Calculated properties

| compound | symmetry | system | method | remark | surface energy [J/m²] |
|---|---|---|---|---|---|
| TiMoN2(11-20) surface | #187 | 4.3 Å thick layer | GGA-PBE | doubtful: it includes the strain energy of another functional's geometry | 2.83 |